First-principles data

Formula; Functional; Enthalpy of formation [eV atom⁻¹]
delafossite AgTaN2; HSE06+D3; -0.50